First-principles data

Task: estimate the DFT (r2SCAN) result for Mg$_{2}$Ni$_{2}$Al [Immm].
Answer: volume 15 Å³/atom

Q: What does DFT-PBEsol give for TiSi3NbC5 [P3m1] (-0.5% uniaxial strain along [0001])?
A: The volume is 12 Å³/atom.